Computed values

Q: What does HSE06 ΔSCF on r2SCAN+rVV10 geometries give for a surface Al atom (bonded to 3 N, and to As of the adsorbate; 0.1 Å below the adsorbate-free surface's top heavy atom) beside intact adsorbed AsH3 on AlN(10$\bar{1}$0) (clean surface) (coverage = 1.08/nm2) (remark: its lab check passed, but had no case like this; its calibration, in a metal, may not carry over; at best metastable, as a reacted form is lower)?
A: The Al 2p3/2 binding energy (referenced to the vacuum level of the adsorbate-free surface, calibrated to one measured line) is 77.89 eV.

Task: estimate the r2SCAN ΔSCF on r2SCAN+rVV10 geometries result for an Al atom (bonded to C and 2 Cl, and to O of the surface) of intact adsorbed AlMeCl2 on trimethylsilylated α-cristobalite SiO$_2$(101) (2.4 OSiMe3/nm², 2.4 OH/nm²) (coverage = 0.61/nm2) (remark: its lab check passed, but had no case like this; one of several forms of this termination; its calibration, in a metal, may not carry over).
Answer: Al 2p3/2 binding energy (referenced to the vacuum level of the adsorbate-free surface, calibrated to one measured line) 79.41 eV

Q: What does RPBE ΔSCF on r2SCAN+rVV10 geometries give for a surface Al atom (bonded to 9 Al, and to O of the adsorbate; 0.2 Å above the adsorbate-free surface's top heavy atom; one of 2 alike) beside intact adsorbed hexafluoroacetylacetone (enol) on pristine Al(111) (coverage = 0.91/nm2) (remark: its lab check passed, but had no case like this)?
A: The E$_B$(Al 2p3/2) (E$_F$ = 0, calibrated to one experimental line) is 72.98 eV and the Al 2p3/2 core-level shift with respect to the substrate line is 0.34 eV.